First-principles data

We ran HSE06-D3(BJ)//r²SCAN+rVV10 with a ωB97M-V cluster correction on the etch step (*O)2SiF2 + COF2(g) → (*O)SiF3 + *OCOF (COF2 breaking the Si-O back bond) on α-quartz SiO2(0001) with 9.7 geminal silanols per nm² (1.44 nm² cell) (remark: not checked against measurements) and found that its ΔE<sub>ads</sub> prior to reaction (< 0 when bound) is -0.36 eV and its relative energy of the product (separated reactants = 0) is 0.75 eV.
When the etch step (*Si)(*SiF)SiF2 + HF(g) → (*Si)SiF3 + *SiHF (HF breaking the Si-Si chain bond; once the site has reacted with 1 F2) on F-Si(110) surface with each top Si atom singly terminated (cell area 1.25 nm²) is calculated with HSE06-D3(BJ)//r²SCAN+rVV10 with a ωB97M-V cluster correction (remark: not checked against measurements), the ΔE<sub>ads</sub> prior to reaction (< 0 when bound) is -0.27 eV and the relative energy of the product (separated reactants = 0) is -1.16 eV.
We ran HSE06-D3(BJ)//r²SCAN+rVV10 with a ωB97M-V cluster correction on the reaction C2H2(g) → C2H2* (addition to dangling bonds; one C atom bonds to each site) at the two atoms of one dimer (bare Ge and bare Ge) on otherwise H-covered Ge(001) with a (2×1) reconstruction (2.56 nm² supercell) (remark: not checked against measurements) and found that its adsorption energy of the reactant before it reacts (negative values mean binding) is -0.55 eV and its product energy referenced to the separated reactants is -2.06 eV.
We ran HSE06-D3(BJ)//r²SCAN+rVV10 on the reaction O-H* + AlMe3 → O-AlMe2* + CH4 (first ligand exchange) on α-phase Al<sub>2</sub>O<sub>3</sub>(0001) surface after hydroxylation, with an areal density of bridging OH of 15.3 nm⁻² (1.37 nm² supercell) (remark: not checked against measurements) and found that its adsorption energy of the reactant before it reacts (negative values mean binding) is -1.78 eV, its overall reaction energy, from separated reactants to separated products is -2.60 eV, its energy of the adsorbed products relative to the separated reactants, before desorption is -2.84 eV and its product desorption energy is 0.24 eV.
We ran HSE06-D3(BJ)//r²SCAN+rVV10 on the reaction N-H* + HfCl4 → N-HfCl3* + HCl (first ligand exchange) on β-Si<sub>3</sub>N<sub>4</sub>(10-10) terminated with 4.5 NH<sub>2</sub> and 4.5 NH groups per nm² (1.32 nm² supercell) (remark: not checked against measurements) and found that its adsorption energy of the reactant before it reacts (negative values mean binding) is -2.34 eV, its overall reaction energy, from separated reactants to separated products is -0.74 eV, its energy of reaction from isolated reactants to isolated products, at the best site identified is -0.97 eV, its energy of the adsorbed products relative to the separated reactants, before desorption is -2.27 eV and its product desorption energy is 1.52 eV.
We ran r²SCAN+rVV10 on the reaction SiH4(g) + H* → SiH3* + H2(g) (exchange with a surface group; the molecule's Si atom gives one of its own H atoms to the leaving group, and takes the surface's) at a surface Si atom on H-terminated Si(001)-(2×1) with one subsurface Ge atom directly below the reaction site (2.36 nm² supercell) (remark: not checked against measurements) and found that its adsorption energy of the reactant before it reacts (negative values mean binding) is -0.19 eV, its overall reaction energy, from separated reactants to separated products is -0.17 eV, its energy of the adsorbed products relative to the separated reactants, before desorption is -0.19 eV and its product desorption energy is 0.02 eV.
We ran HSE06-D3(BJ)//r²SCAN+rVV10 on the reaction O-ZnEt* + H2O → O-Zn(OH)* + C2H6 (co-reactant's ligand exchange; following O-H* + ZnEt2 → O-ZnEt* + C2H6; the grafted Zn is bonded to one O and one OH of the surface) on hydroxylated wurtzite ZnO(0001), with 5.6 bridging OH per nm² (1.08 nm² cell) (remark: not checked against measurements; the polar slab has an unscreened field) and found that its adsorption energy of the reactant before it reacts (negative values mean binding) is -1.18 eV, its overall reaction energy, from separated reactants to separated products is -0.90 eV, its energy of the adsorbed products relative to the separated reactants, before desorption is -1.25 eV and its product desorption energy is 0.35 eV.
When the etch step *HfCl3 + HCl(g) → *HfCl3-Cl + H (on 1 O) (HCl splitting its H-Cl bond) on chlorinated (-111) surface of monoclinic HfO<sub>2</sub>, with 2.3 terminal and 6.9 bridging Cl per nm² (1.31 nm² supercell) is calculated with HSE06-D3(BJ)//r²SCAN+rVV10 (remark: not checked against measurements; includes the strain of a crowded layer), the ΔE<sub>ads</sub> before reaction (negative if bound) is -0.32 eV and the energy of reaction, separated reactants to product is 0.85 eV.